Computed values

Ag₂SnTe₃ (Imm2) / r2SCAN (remark: without LO-TO splitting) / top optical phonon: 189 cm-1
AgAu₂Mg₃ (P4/mmm) / HSE06 / density of states within about 0.2 eV of the Fermi level: 0.251 states/eV per atom
Ba₃Cu₄Sb₄Sr (C2/m) / PBEsol / density of states within about 0.4 eV of the Fermi level: 0.230 states/eV per atom / highest zone-centre vibration of the computed cell: 181.7 cm⁻¹ / energy of mixing from BaCuSb and SrCuSb in the P63/mmc structure: 3.761 meV/atom
BaSrCuAg (F-43m) / MS2 / volume: 29.8 Å³/atom
Al₂Li₂SSe₃ (C2) / rSCAN / volume: 22.3 Å³/atom
LiSi₂Y₂ (P4/mbm) / PET-OMAD-S (machine-learned potential) / volume: 20.8 Å³/atom
hexagonal AlPdY (P6̄2m) / HSEsol (remark: doubtful: the average over energy may be far from the value at the Fermi level itself, and can even change the other way) / density of states within about 0.2 eV of the Fermi level: 0.541 states/eV per atom
ferroelectric orthorhombic HfO₂ / PBEsol / static permittivity: 22.3; vs measured: HfO2 (orthorhombic ferroelectric, Pca21): static permittivity = 30 (approximate value, polycrystalline film)
B2 AlRu (Pm3̄m), -0.75% biaxial strain in the (110) plane / r2SCAN / density of states within about 0.2 eV of the Fermi level: 0.749 states/eV per atom / mean Fermi velocity: 5.863 10⁵ m/s / energy relative to the unstrained cell: 2.006 meV/atom / mean in-plane stress, positive in tension: -3.338 GPa
O₃PtSr (Imma), -2% biaxial strain in the (100) plane / HSE06 / lowest optical phonon at the zone centre (negative if imaginary): 64.95 cm⁻¹
MoPdZr₂ (P4/mmm), on the lattice of Ta2MoPd / HSE06 / theoretical band gap: 0.00 eV
O₃Sr (Aea2), at 10 GPa / r2SCAN / lattice constant a: 5.408 Å / lattice constant b: 6.574 Å / lattice constant c: 5.673 Å / density: 4.466 g/cm³ / mean distance to the nearest neighbour: 1.688 Å / shortest distance from Sr to its first shell of neighbours: 2.434 Å
CsNaCdS2 (I-4m2) / SCAN+rVV10 / hole mass (harmonic mean over directions): 0.819 m_e
Pb₂Se₃Zn (P3̄m1) / HSE06 / lowest optical phonon at the zone centre (negative if imaginary): -42.79 cm⁻¹
Ga₃InN₄ (R3m) / r2SCAN (remark: doubtful) / mean electronic relative permittivity: 6.297 / long-wavelength refractive index (mean over directions): 2.509
Ag₃FO₄S (P4̄3m) / HISS / volume: 14.1 Å³/atom
GaNaSeTe (I2₁2₁2₁) / r2SCAN / bulk modulus: 26 GPa
orthorhombic CuGeO₃, +1% biaxial strain in the (001) plane / MACE-MPA-0+D3(BJ) (machine-learned potential) (remark: not the ground state) / energy relative to the unstrained cell: 1.077 meV/atom / mean in-plane stress, positive in tension: 1.427 GPa
B₃GaP₄ (P3m1) / r2SCAN / volume: 13.6 Å³/atom
HfIr₂Zn (P4/mmm) / HSE06 / volume: 15.3 Å³/atom
CoSbZn (F4̄3m) / HISS / lowest optical phonon at the zone centre (negative if imaginary): 162.9 cm⁻¹
Al₆ScY₂ (P6/mmm) / r2SCAN / volume: 20.1 Å³/atom
GePt₂SiTi₂ (R3m) / HSE06 (remark: without LO-TO splitting) / top optical phonon: 347 cm-1
FeNb₅ (P4/mmm), -0.8% biaxial strain in the (001) plane / LDA / volume: 16.0 Å³/atom
C₂Fe (Pnnm), on the lattice of FeN2 / PBEsol+DMFT / largest lasting moment of a d shell in the paramagnet: 0.606 μB / largest instantaneous moment of a d shell: 1.735 μB / mass enhancement of the quasiparticles: 2.012
AlMgNi₂ (P4/mmm), +0.75% uniaxial strain along [110] / HSE12s / density of states within about 0.2 eV of the Fermi level: 0.393 states/eV per atom / mean Fermi velocity: 6.652 10⁵ m/s / energy relative to the unstrained cell: 0.392 meV/atom / uniaxial stress, positive in tension: 1.348 GPa
Al₂P₄SiZn (I4̄2m), on the lattice of ZnGa2SiP4 / HSE06 / theoretical band gap: 2.16 eV
Ga₂Ge₅La₄Si (C2) / r2SCAN / theoretical band gap: 0.00 eV
Ga₅N₄P (Imm2) / PET-OMAD-S (machine-learned potential) / elastic Debye temperature: 537.2 K
Sr6AlFeO2 (Fm-3m), -1.5% uniaxial strain along [111] / PBEsol / theoretical band gap: 0.00 eV
Mg5Se2Te3 (I-4m2), +0.8% uniaxial strain along [001] / r2SCAN / theoretical smallest direct gap: 2.811 eV
Li₂SeSnTe₃Zn (Cm) / MACE-MPA-0 (machine-learned potential) / energy of formation: -0.64 eV/atom